Calculated properties

* ZrNiIrIn [F-43m]: DFT (r2SCAN) 5s-projected electron count per In site in the occupied bands 1.1, indium 5s band centre (filled states only, Fermi level at zero) -7.05 eV, 5p-projected electron count per In site in the occupied bands 2.5, indium 5p band centre (filled states only, Fermi level at zero) -3.70 eV
* tetragonal ZnAg3Sr2Ge4 [P-4m2]: DFT (r2SCAN) 4p-projected electron count per Ge site in the occupied bands 3.4, germanium 4p band centre (filled states only, Fermi level at zero) -2.59 eV